Calculated properties

When wurtzite ZnO in which Na replaces 8.33% of the cations and 4.17% of the O sites are left vacant for charge compensation (stress-free, Zn44Na4O46 SQS supercell, one configuration) is calculated with DFT-r2SCAN (remark: not checked against measurements), the low-frequency dielectric constant for E ⊥ c, clamped cell is 8.57 and the static k value along c at fixed strain is 9.31.